InGaZnO4 (space group R3m), neutral F interstitial, 28-atom cell
functional: r²SCAN
net spin moment of the cell: 1 μB
largest spin moment on one atom: 0.149 μB

MoSSe (space group P3m1), Sb_Mo (site 1 of 4), 1 of 12 replaced
functional: PBE+D3(BJ)
remark: doubtful
net spin moment of the cell: 0.151 μB
largest spin moment on one atom: 0.045 μB

W3MoSe4Te4 (space group Pm), neutral V_Te (site 2 of 4), 24-atom supercell
functional: r²SCAN
net spin moment of the cell: 0.000 μB
largest spin moment on one atom: 0.000 μB

Sc2PbSnO6 (space group R3), Ti substituting for Sc (site 1 of 2), 1 in 6
functional: vdW-DF2
net spin moment of the cell: 1 μB
largest spin moment on one atom: 0.341 μB

Ag2ClBr (space group P3m1), Ni substituting for Ag (next to 1 Br and 3 Cl), 1 in 18
functional: PBEsol
remark: doubtful: the moment doesn't fit the electron count, so bands are partly filled on this k-mesh
net spin moment of the cell: 1.178 μB
largest spin moment on one atom: 0.992 μB

Al4Se3S (space group P3m1), Cd_Al (site 2 of 4), doped at 1 in 16, biaxially strained by +3% in the (0001) plane
functional: PBE+D3(BJ)
remark: doubtful: the moment doesn't fit the electron count, so bands are partly filled on this k-mesh
net spin moment of the cell: 0.564 μB
largest spin moment on one atom: 0.048 μB

MgCl2 (space group P42/mnm), S_Cl, doped at 1 in 16, biaxially strained by -1% in the (001) plane
functional: PBEsol
net spin moment of the cell: 1 μB
largest spin moment on one atom: 0.447 μB

MgZnSiO4 (space group I212121), Al_Zn, 1 of 4 replaced
functional: PBE
remark: doubtful
net spin moment of the cell: 0.185 μB
largest spin moment on one atom: 0.092 μB

Hf3Zr2S3Se7 (space group P3m1), Br substituting for S (site 3 of 3), 1 in 9
functional: rVV10
remark: doubtful
net spin moment of the cell: 0.457 μB
largest spin moment on one atom: 0.058 μB

FeNbO4 (space group F222), Zn_Fe, 1 of 8 replaced
functional: r²SCAN
net spin moment of the cell: 4 μB
largest spin moment on one atom: 3.844 μB

Y2Sc2InN5 (space group I4/mmm), C_N (next to 5 Sc and 1 Y), x_C = 20%
functional: PBE
remark: doubtful
net spin moment of the cell: 0.437 μB
largest spin moment on one atom: 0.145 μB

MnO (space group R-3m), Cl substituting for O, 1 in 14
functional: PBEsol
remark: doubtful
net spin moment of the cell: 0.004 μB
largest spin moment on one atom: 3.789 μB